Ge [Fd-3m], B on Ge's site at the 90° Shockley partial, Burgers vector 1/6⟨112⟩, line along ⟨110⟩, glide plane (111), core structure: glide set, with the single-period reconstruction, one defect per 16.1 Å of line by DFT (r2SCAN) -> distance from B to its nearest atom (at the core, charge -1) 2.09 Å, Löwdin charge of B (at the core, charge -1) -0.62 e, distance of its best site from the core's centre (charge -1) 4.0 Å, excess Voronoi volume of its best site in the clean core (charge -1) -6.1 %
GaAs (gallium arsenide) [No. 216], B_Ga at the As core of the 30° Shockley partial dislocation, Burgers vector 1/6⟨112⟩, line along ⟨110⟩, glide plane (111), core structure: glide set, with its core atoms paired along the line, one defect per 16.0 Å of line by DFT (r2SCAN) -> distance from B to its nearest atom (in the bulk, charge 0) 2.17 Å, Löwdin charge of B (in the bulk, charge 0) -0.37 e, relaxation volume (in the bulk, charge 0) -21.4 Å³